Calculations on rhombohedral yttrium orthoaluminate (YAlO3) [R32] with AM05 yield a formation energy of -3.06 eV/atom. In the lab, YAlO3 (perovskite, Pnma) shows a formation enthalpy of -1813.4 kJ/mol (298 K). Calculations on monoclinic NaCrP2S7 [C2] with PBE yield a formation energy of -0.50 eV/atom.